When amorphous La2Si2O7 with one added Cu atom (0 charge state, average over supercells) is calculated with PBEsol on r2SCAN geometries (remark: not checked against measurements; a learned potential made the glass; charge or spin leaves the guest in some cells), the migration barrier over 10 Å from the lowest-energy site is 1.46 eV.

When the adsorbed acetylacetonato complex AlH(acac) on Mo(110) (acac: acetylacetonate) is calculated with r2SCAN+rVV10//rev-vdW-DF2 (remark: the same calculation in rev-vdW-DF2 missed its lab check; some starts fell apart, so it may be short-lived), the formation energy (reference phases: Al(s), CH4(g), H2O(g), H2(g)) is 1.37 eV.

We ran DD-PBE0 on the N dopant at the O site of amorphous In-Ga-O with cation ratio In:Ga = 1:2 (at an O site with original Ga–O bond lengths of 1.87, 1.88 and 2.04 Å, EF at the CBM, referenced to ½N2 and ½O2) (remark: a learned potential made the glass; not checked against measurements, and a related check on crystals missed; one site in one model) and found that its formation energy in charge state +1 is 5.63 eV and its formation energy in charge state -1 is 3.09 eV.

We ran r²SCAN on the 12 O atoms (those within 4 Å of the defect) at an O vacancy (charge 0; the missing O was bonded to 1 In and 2 Zn; nearest metals Zn at 1.7 Å, Zn at 1.7 Å, In at 2.5 Å, Ga at 3.6 Å and Zn at 3.6 Å) in amorphous InGaZnO4 generated with a cooling rate of 270 K/ps (remark: not checked against measurements; a learned potential made the glass) and found that its average defect-induced change in the initial-state O 1s binding energy of the same atoms is 0.01 eV.

When electron-impact ion-pair formation from gas-phase PO2I giving I⁺ and PO2⁻ is calculated with PBE0-D3(BJ)//ωB97X-D3(BJ) (remark: not checked against measurements), the 0 K thermochemical limit for the reaction is 9.37 eV.

We ran PBE0-D3(BJ)//ωB97X-D3(BJ) on the WH + H⁻ channel of DEA to gaseous WH2 (remark: not checked against measurements) and found that its 0 K thermochemical limit for the reaction is 2.17 eV.

We ran HSE06 on r2SCAN geometries on an O atom (bonded to 1 Ga and 2 Zn; to 1 In and 3 Zn without the defect; 2.60 Å from the defect) at interstitial H (charge -1; as a hydroxyl; nearest metals Zn at 2.4 Å, Ga at 2.4 Å, Zn at 2.6 Å, Ga at 2.9 Å and Zn at 3.2 Å) in a-InGaZnO (In:Ga:Zn = 1:3:6) (remark: such values missed their lab check; a learned potential made the glass; it may ionize in a larger cell; metals trap two of the electrons, and in HSE06 such forms are almost never as stable as charge +1; the sign means little, as η is near 1) and found that its ¹⁷O QCC (C_Q) is 3.65 MHz.

When a single tungsten adatom at an A-type step, with its square microfacet, on Ru(0001) is calculated with RPBE (remark: the adatom is metastable, as it's lower once it enters or rearranges the surface), the E_step − E_terrace (adatom at the lower step edge) is -1.109 eV.

We ran r²SCAN on an In atom (bonded to 6 O; to 5 O without the defect; 2.69 Å from the defect) at interstitial H (charge +1; as a hydroxyl; nearest metals Zn at 2.3 Å, Zn at 2.6 Å, Zn at 2.6 Å, In at 2.7 Å and In at 2.8 Å) in a-InGaZnO (In:Ga:Zn = 1:1:2) (remark: not checked against measurements; a learned potential made the glass; without the cell's charged background, about 0.2 eV higher per unit of positive charge; with the core hole its sign may differ) and found that its In 1s binding energy shift in the initial-state approximation, relative to the In mean in the pristine film is 0.01 eV and its initial-state In 1s core-level binding energy shift relative to the same atom in the defect-free structure is 0.25 eV.

When the dissociation of cyclo[CH(SiI3)CHCHCHCH]* into cyclo[CH(SiI2)CHCHCHCH]* and I* on the Si-terminated (011) surface of MnP-type RhSi (axes b < a < c) is calculated with optB88-vdW//rev-vdW-DF2 (remark: not checked against measurements), the ΔEr (each adsorbed species calculated separately) is -2.00 eV.

When oxygen vacancy (V_O) in amorphous indium gallium zinc oxide with In:Ga:Zn = 5:1:3 (EF at the CBM, referenced to ½O2) is calculated with HISS (remark: a learned potential made the glass; not checked against measurements; some of its traps are shallow in r2SCAN, and may ionise in a larger cell), the formation energy spread (1σ) over sites at charge 0 is 0.38 eV.

When a C atom (in C5H2F6O2; bonded to 2 C and O) of reacted hexafluoroacetylacetone (enol) (turned into C6H5F6O2 (with CH3 from the slab, on Si)) on low-cristobalite SiO2 (101) facet carrying trimethylsilyloxy groups at 2.4/nm² and OH at 2.4/nm² (adsorbed at a surface density of 0.61 × 10¹⁴ per cm²) is calculated with HSE06 ΔSCF on r2SCAN+rVV10 geometries (remark: its lab check passed, but had no case like this; one of several forms of this termination; other products may be lower), the BE(C 1s) relative to E_vac of the surface prior to adsorption (single-line experimental calibration) is 291.91 eV.

We ran ωB97X-D3(BJ) on the gas-phase reaction HfCpCl3 + Si(NH2)(OSiH3)3 → Hf(NHSi(OSiH3)3)Cl3 + CpH (second reactant: a molecular model of an amino group on oxide; surface modeled: silicon oxynitride) (remark: the new group bends back onto the metal, which a surface may not allow) and found that its reaction entropy ΔSr (298 K, 1 bar) is -38.0 J/(mol K) and its change in zero-point energy on reaction is -2.9 kJ mol⁻¹.

When BaMgSi (P4/nmm) (crystal structure from r2SCAN) is calculated with LAK + Boltzmann transport with a constant mean free path (remark: the same calculation in r2SCAN missed its lab check; its Fermi surface is small, so slight doping could change this greatly; the mean Hall coefficient's sign depends on the scattering that is assumed; so anisotropic that a polycrystal's value can lie far from the mean), the ordinary Hall coefficient for B ∥ a and ωcτ ≪ 1 at 295 K (RH < 0 for electrons) is 6.52 ×10⁻¹⁰ m³/C, the low-field ordinary Hall coefficient RH at 295 K for B ∥ c is 19.8 ×10⁻¹⁰ m³/C and the orientationally averaged weak-field ordinary Hall coefficient at 295 K is 10.9 ×10⁻¹⁰ m³/C.

We ran ωB97M-V//ωB97X-D3(BJ) on the gas-phase dissociative ionization e⁻ + Mo(O2CH)2 → Mo(O2CH)⁺ + O2CH + 2 e⁻ (remark: not checked against measurements) and found that its 0 K thermochemical limit for the reaction is 12.21 eV.

When Al8Mo3 (C2/m) (off-stoichiometric, +0.2 at.% Mo, cell angle beta = 101 deg) is calculated with RPBE + transition-state theory with r2SCAN vibrations (remark: the same calculation in r2SCAN missed its lab check on diffusion in compounds; a lower path may exist), the local Arrhenius slope at 300 °C, as an activation energy, of the net-transport (not tracer) diffusivity of Al in the b direction is 2.17 eV, the log10 D_Al (cm²/s) at 100 °C, ∥ b, net transport, not tracer is -31.5, the log10 D_Al (cm²/s) at 300 °C, ∥ b, net transport, not tracer is -21.3 and the log10 D_Al (cm²/s) at 400 °C, ∥ b, net transport, not tracer is -18.5.